With PET-OMat-S (machine-learned potential), we obtain for FeNi4Pt4 in I4/mmm a mean atomic volume of 13.2 Å^3/atom.
Calculations on the neutral silver vacancy (13-fold site) in Mg5Ag5Zn2 in C2/m (36-atom supercell, elemental reference states) with r²SCAN+rVV10 (remark: doubtful: it includes the strain energy of another functional's geometry) yield a defect formation enthalpy ΔHf of 0.94 eV.